Simulation summary

r2SCAN meta-GGA predicts that a nanosheet of MoSeTe (two monolayers stacked with a 180° twist, tellurium above selenium) (remark: doubtful) has an IP of 5.68 eV. vdW-DF-C09 predicts that WVSeSTe2 (space group P3m1, trigonal) (m/n superlattice, m = 1, n = 1) has a ΔE_f of -0.48 eV per atom. MACE-MPA-0 (machine-learned potential) gives CdSeO4 (cadmium selenate) (space group Cmcm, orthorhombic) a V/N of 15.3 A^3/atom. DFT (PBEsol) gives silver gold oxide (AgAuO) (space group Cmme, orthorhombic) a hole conductivity effective mass (directional harmonic mean) of 0.267 m_e. PBE+D3(BJ) gives zinc blende aluminum arsenide a ΔE_f of -0.41 eV per atom. Measurements on it find a formation enthalpy of -0.6027 eV/atom (298.15 K). DFT (PBEsol) gives indium manganese oxide (InMnO3) (space group P63/mmc, hexagonal) (remark: not the ground state; doubtful) a spin polarisation near the Fermi level of -4.69 %. RPBE+D3 gives a nanosheet of SnTe2 (tin ditelluride) (two monolayers stacked with a 180° twist, tellurium above tin) an E_vac − E_F of 5.02 eV. HSE06 hybrid DFT predicts that a sheet of InSe has an IP of 6.55 eV.